DFT results

According to HSE06, the (112̄0) face of KTlAu₂Te₂ (potassium thallium gold telluride) (P3̄m1) (4.7 Å thin film) has a theoretical band gap of 1.01 eV. At the r²SCAN level, a neutral vacant Cd site (VCd) (site 4 of 6) in Cd₆HgTe₇ (cadmium mercury telluride) (P1) (28-site supercell) shows a mean outward shift of the defect site's first shell of neighbours of -0.224 Å and a largest shift of a host atom of 0.278 Å.